We ran DFT-r2SCAN on a CaYPt4Sn2(11-20) slab (P-6m2, No. 187) (6.8 Å film) and found that its calculated E_gap is 0.00 eV.